## Co4Ga3Ge in P4/mmm, #123, nickel on the cobalt site (8-fold site), 1 out of 16
SevenNet-l3i5 (machine-learned potential) results
substitution energy: -0.1 eV

## Y9In3N2 in P-3m1, #164, tin on the indium site (site 2 of 2), 1 out of 6
PET-OMat-S (machine-learned potential) results
substitution energy: -0.5 eV

## Ba2LaNbO6 in C2/m, #12, cadmium on the niobium site, 1 out of 4
vdW-DF-C09 results
remark: doubtful: it includes the strain energy of another functional's geometry
substitution energy: 10.8 eV

## Hf5RuZn4 in P4/mmm, #123, zirconium on the hafnium site (site 1 of 3), 1 out of 20
DFT-PBEsol results
substitution energy: -0.2 eV

## Nb3Co8Pt in P3m1, #156, molybdenum on the niobium site (next to 12 Co, 1 Nb and 3 Pt), 1 out of 9
SOGGA11 results
remark: not the ground state; doubtful: it includes the strain energy of another functional's geometry
substitution energy: 1.0 eV

## CaCuAs in P31m, Cd substituting for Cu, 1 in 9
mBEEF results
remark: doubtful: it includes the strain energy of another functional's geometry
substitution energy: 0.5 eV

## ilmenite ZnSnO3, manganese on the tin site, 1 out of 8
DFT-r2SCAN results
substitution energy: -0.6 eV

## Hg6SeTe5 in P2, #3, iodine on the tellurium site (site 1 of 3), 1 out of 10
r2SCAN+SOC results
remark: doubtful: it includes the strain energy of another functional's geometry
substitution energy: 0.2 eV

## Mg2SiO4 in Fd-3m, #227, indium on the magnesium site, 1 out of 16
DFT-HSE06 results
remark: doubtful: it includes the strain energy of another functional's geometry
substitution energy: 6.3 eV

## B1 AlN, silver on the aluminum site, 1 out of 27
PET-OMat-S (machine-learned potential) results
substitution energy: 8.0 eV

## TiAl2 in Cmmm, #65, copper on the aluminum site (site 3 of 3), 1 out of 24
SevenNet-0 (machine-learned potential) results
substitution energy: 0.5 eV

## Mn5Si3-type Y5Si3, sodium on the yttrium site (15-fold site), 1 out of 20
DFT-PBEsol results
substitution energy: 1.8 eV

## LiAlSi2O6 in C222, #21, sulfur on the oxygen site (3-fold site), 1 out of 18
DFT-PBEsol results
substitution energy: 3.9 eV

## Zr2TiGeO8 in P2, #3, bismuth on the germanium site, 1 out of 4
DFT-HSE06 results
substitution energy: 3.1 eV

## ZnO in P3m1, Cd substituting for Zn (site 4 of 5), 1 in 15
r2SCAN+D3(BJ)-ATM results
substitution energy: 1.1 eV

## Ca2SnGeTe4 in P2/m, #10, lead on the tin site, 1 out of 4
DFT-r2SCAN results
substitution energy: -0.5 eV

## Pt3Au2 in P-3m1, Ag substituting for Au, 1 in 14
DFT-PBEsol results
substitution energy: -0.2 eV

## TiAl3-type TaPd3, molybdenum on the palladium site (site 1 of 2), 1 out of 27
OFR2 results
remark: doubtful: it includes the strain energy of another functional's geometry
substitution energy: 1.6 eV

## 3R beta-CuCNS in R3m, #160, selenium on the nitrogen site, 1 out of 13
r2SCAN+rVV10 results
remark: doubtful: it includes the strain energy of another functional's geometry
substitution energy: 3.1 eV

## Rb2Co2NiS4 in Fmmm, #69, gold on the nickel site, 1 out of 4
DFT-PBEsol results
substitution energy: 1.5 eV

## Ga2PSb in I-42d, Ge substituting for P, 1 in 10
DFT (LDA) results
remark: doubtful: it includes the strain energy of another functional's geometry
substitution energy: 1.1 eV

## MgLa3Al2 in P-3m1, #164, zirconium on the lanthanum site (next to 4 Al and 4 Mg), 1 out of 18
PET-MAD-S 1.6 (machine-learned potential) results
substitution energy: 0.2 eV

## GeSi7 in R-3m, #166, antimony on the germanium site, in-plane biaxial strain of +0.8%, (0001) orientation (pseudocubic {111}), 1-in-4 substitution
revTPSS results
remark: doubtful: it includes the strain energy of another functional's geometry
substitution energy: 0.2 eV

## MgMn2O8, tungsten on the manganese site in a sheet, 1 out of 6
DFT-r2SCAN results
substitution energy: -2.2 eV